Calculated properties

Ge(100)-(2×1):H with H–Ge–Ge–H dimers, In atom (in C2H6In; bonded to 2 C, and to Ge of the surface) of reacted InMe3 (split into C2H6In (on Ge) and CH3 (on Ge)), adsorbate coverage of 0.78 per nm² by HSE06 ΔSCF on r²SCAN+rVV10 geometries (remark: not checked against measurements; other products may be lower) -> In 3d5/2 chemical shift with respect to In bonded to 3 C in trimethylindium (TMI) vapor -1.20 eV
bare anatase TiO2(101), In atom (bonded to 3 C, and to O of the surface) of intact adsorbed InMe3, coverage 0.86 per nm² by HSE06 ΔSCF on r²SCAN+rVV10 geometries (remark: not checked against measurements) -> In 3d5/2 chemical shift with respect to In bonded to 3 C in trimethylindium (TMI) vapor -1.50 eV
bare (110) face of In0.5Ga0.5As, surface In atom (bonded to 3 As, and to F of the adsorbate; 0.5 Å below the adsorbate-free surface's top heavy atom) beside reacted SF6 (split into F3S (with no bond to the surface), F (on In), F (on As) and F (on Ga)), adsorbate coverage of 0.69 per nm² by PBEsol ΔSCF on r²SCAN+rVV10 geometries (remark: its lab check passed, but had no case like this; the alloy is an ordered stand-in; other products may be lower) -> E_B(In 3d5/2) − E_B(substrate In 3d5/2) 0.29 eV
α-cristobalite SiO2(101) with 4.9 single silanols per nm², In atom (bonded to 2 C and Cl, and to O of the surface) of intact adsorbed InMe2Cl, coverage 0.61 per nm² by HSE06 ΔSCF on r²SCAN+rVV10 geometries (remark: not checked against measurements) -> core-level In 3d5/2 binding-energy shift (relative to In bonded to 2 C and Cl in gaseous InMe2Cl) -0.85 eV
bare Ir(111), In atom (bonded to 3 Cl, and to Ir of the surface) of intact adsorbed InCl3, coverage 0.98 per nm² by RPBE ΔSCF on r²SCAN+rVV10 geometries (remark: not checked against measurements; at best metastable, as a reacted form is lower) -> work-function-corrected In 3d5/2 binding energy shift vs. In with 3 bonded Cl neighbours in InCl3 vapour (Φ of the adsorbate-free surface added) -3.66 eV
In2O3(111) (bixbyite, hydroxylated, bridging OH: 3.4 nm⁻²), surface In atom (bonded to 5 O, and to Cl of the adsorbate; 1.7 Å below the adsorbate-free surface's top heavy atom; one of 2 alike) beside reacted SiMe3Cl (split into C3H9Si (on O) and Cl (on In)), adsorbate coverage of 0.56 per nm² by HSE06 ΔSCF on r²SCAN+rVV10 geometries (remark: its lab check passed, but had no case like this; other products may be lower) -> E_B(In 3d5/2) − E_B(substrate In 3d5/2) 0.42 eV
bare InAs(110), In atom (in C2H6In; bonded to 2 C, and to As of the surface) of the adsorbed product of the step InMe3 → InMe2* + Me*, coverage 0.64 per nm² by PBEsol ΔSCF on r²SCAN+rVV10 geometries (remark: not checked against measurements; the product may have lower forms) -> In 3d5/2 chemical shift with respect to In bonded to 3 C in trimethylindium (TMI) vapor -1.02 eV